DFT results

Task: estimate the HISS result for a Bi_Ga center in monoclinic Ga₂O₃ (Ga site in a shell of 6 O, mean radius 2.00 Å, charge states +2 and +1 with net moments of 0 μB and 1 μB respectively) (remark: such values missed their lab check).
Answer: vertical PL energy, conduction band electron captured by the defect at q = +2 1.24 eV and vertical photoionization energy for electron emission from charge state +1 4.02 eV

Q: What does DD-PBE0 on HSE06 geometries give for a F_O-V_Ge pair in alpha-quartz GeO₂ (charge 0, spin 1/2, about C1 symmetry, nucleus: Ge with 4 O at 1.73 to 1.74 Å, 4.39 Å from the atom with the most spin)?
A: The nuclear quadrupole coupling constant CQ of ⁷³Ge is 7.59 MHz and the Voronoi spin population of the atom is 0.000 electrons.